First-principles data

- 1.5% biaxially compressed SiO₂/Si(001), O atom (bonded to 2 Si at 1.64 to 1.68 Å with an angle of 135°; 3.0 Å from the defect's centre; 0.4 Å into the Si from the interface) at a Si vacancy (charge -1; spin moment 1 μB; 2.1 Å into the Si from the interface) in a stack: PBEsol ΔSCF on HSE06 geometries (remark: atoms' shifts narrowly missed their lab check; one small model of the interface; includes this model's interface dipole) initial-state component of the O 1s binding-energy shift, referenced to the average peak position inside the pristine a-SiO₂ -0.46 eV, final-state term in ΔEB(O 1s), taking the interior mean of the defect-free amorphous SiO₂ as zero -1.64 eV
- hexagonal La₂O₃ with a bare (0001) surface, surface O atom (bonded to O and 3 La; 1.4 Å below the adsorbate-free surface's top heavy atom) beside reacted SF6 (split into F4S (on La) and 2 × F (on La)), areal coverage of 0.83 per square nanometer: r2SCAN ΔSCF on r2SCAN+rVV10 geometries (remark: its lab check passed, but had no case like this; the substrate's O line converged slowly; other products may be lower) O 1s XPS shift due to initial-state effects, measured from the substrate's own peak 2.61 eV
- α-cristobalite SiO₂(101) with 4.9 Q³ silanols/nm², O atom (in C9H17N2O3Zr; bonded to 2 O) of the adsorbed product of the step O-Zr(C5H5)(NMe2)2* + O3 → O-Zr(NMe2)2(C5H5O3)* (earlier: ZrCp(NMe2)3 binds at O-H and loses NMe2 as HNMe2), areal coverage of 0.61 per square nanometer: r2SCAN ΔSCF on r2SCAN+rVV10 geometries (remark: its lab check passed, but had no case like this; the product may have lower forms) O 1s XPS shift due to initial-state effects, measured from the substrate's own peak 3.38 eV